First-principles data

formula; space group; case; method; remark; result
PZT 50/50; P4mm, #99; ε = -3% along [110], all other strain components zero; PET-MAD-S 1.6 (machine-learned potential); -; "E(ε) − E(0) 9.707 meV/atom; uniaxial stress σ (positive in tension) -7.870 GPa"
KLaTiO4; P4/nmm; +2% biaxial strain in the (001) plane; CHGNet 0.3.0 (machine-learned potential); -; "E(ε) − E(0) 4.591 meV/atom; average in-plane stress (σ_xx + σ_yy)/2 (tensile > 0) 2.259 GPa"
SnSiO4; Cc; +1.8% shear strain between [010] and [001]; PBE; -; "E(ε) − E(0) 0.327 meV/atom; shear stress 0.258 GPa"
Zn2SiO4; I-42d; -1.5% biaxial strain in the (001) plane; rigid-ion Morse (force field); -; "E(ε) − E(0) 1.471 meV/atom; average in-plane stress (σ_xx + σ_yy)/2 (tensile > 0) -1.309 GPa"
ordered PbSe0.5Te0.5; R-3m, #166; (0001) in-plane biaxial strain of +2%; LDA; -; "E(ε) − E(0) 5.521 meV/atom; average in-plane stress (σ_xx + σ_yy)/2 (tensile > 0) 1.472 GPa"
PbCd2F6; I4/mmm; -1.5% biaxial strain in the (001) plane; PBEsol; -; "E(ε) − E(0) 3.267 meV/atom; average in-plane stress (σ_xx + σ_yy)/2 (tensile > 0) -2.419 GPa"
MgZnSn2O6; R3, #146; (0001) in-plane biaxial strain of +0.75%; rigid-ion Morse (force field); -; "E(ε) − E(0) 1.356 meV/atom; average in-plane stress (σ_xx + σ_yy)/2 (tensile > 0) 2.534 GPa"
SrBeTiPb2; P4/nmm, #129; (001) in-plane biaxial strain of +0.75%; PET-OMat-S (machine-learned potential); -; "E(ε) − E(0) 0.775 meV/atom; average in-plane stress (σ_xx + σ_yy)/2 (tensile > 0) 0.643 GPa"
Ba2TiTaO6; P4/mmm, #123; (001) in-plane biaxial strain of -0.5%; MACE-MPA-0 (machine-learned potential); -; "E(ε) − E(0) 0.678 meV/atom; average in-plane stress (σ_xx + σ_yy)/2 (tensile > 0) -1.588 GPa"
Cd2TiSnO6; R3, #146; (0001) in-plane biaxial strain of +1.6%; PBEsol; -; "E(ε) − E(0) 5.134 meV/atom; average in-plane stress (σ_xx + σ_yy)/2 (tensile > 0) 4.780 GPa"
Hf3ZrC2N2; I4/mmm, #139; (001) in-plane biaxial strain of -2.25%; r2SCAN; doubtful; E(ε) − E(0) 26.73 meV/atom
Fe5B2P; I4/mcm, #140; (001) in-plane biaxial strain of +4.5%; PBEsol; doubtful; E(ε) − E(0) 32.26 meV/atom
Cd3B2Sn3C2; P-6m2; +1.6% biaxial strain in the (0001) plane; SevenNet-l3i5 (machine-learned potential); -; "E(ε) − E(0) 4.222 meV/atom; average in-plane stress (σ_xx + σ_yy)/2 (tensile > 0) 2.276 GPa"
pyrite-type PtSb2; Pa-3; +3% biaxial strain in the (001) plane; PET-OMat-S (machine-learned potential); -; "E(ε) − E(0) 24.70 meV/atom; average in-plane stress (σ_xx + σ_yy)/2 (tensile > 0) 5.256 GPa"
ordered Mg0.5Zn0.5O; P3m1, #156; (0001) in-plane biaxial strain of +1%; PBE+D3(BJ); -; "E(ε) − E(0) 1.398 meV/atom; average in-plane stress (σ_xx + σ_yy)/2 (tensile > 0) 1.859 GPa"
ordered Si0.125Ge0.875; Pmm2, #25; (001) in-plane biaxial strain of +1%; Tersoff (force field); -; "E(ε) − E(0) 2.430 meV/atom; average in-plane stress (σ_xx + σ_yy)/2 (tensile > 0) 1.722 GPa"